Calculated properties

Formula  Symmetry  Functional  Remark  Energy of mixing ΔE_mix (reference states: Ca₂ScAg₄Ge₃ and Sr₂ScAg₄Ge₃, both in space group P4̄m2) [meV/atom]
SrCa₃Sc₂Ag₈Ge₆  Fmm2, no. 42  HSE  doubtful: it includes the strain energy of another functional's geometry  2.153